Compound  Theory  Remark  Result
largely disordered PbRh on amorphous HfO2, with 2 interfacial O atoms per nm²  r2SCAN  a learned potential made the glass  work function of the parted electrode 4.971 eV; unrelaxed work of separation 1.903 J/m²
Fm-3m CdF2(111) on Pnma YF3(101)  r2SCAN+rVV10  -  work of separation 1.01 J/m²; shortest distance across 2.19 Å; interface dipole -0.28 eV